Calculated properties

| Formula | Space group | System | Theory | Result |
|---|---|---|---|---|
| Ca5Au2Sb | I4/mcm, No. 140 | Au-197 Mossbauer data | DFT (r2SCAN) | ΔEQ(Au) -1.09 mm/s; electric field gradient Vzz at Au -10.3 ×10²¹ V/m²; Au quadrupolar asymmetry parameter ηQ 0.01 |
| Hf3CoIrCuAl3 | P-6 | 193Ir Mössbauer spectrum | DFT (r2SCAN) | ΔEQ(Ir) 6.47 mm/s; electric field gradient Vzz at Ir 42.0 ×10²¹ V/m²; Ir quadrupolar asymmetry parameter ηQ 0.00 |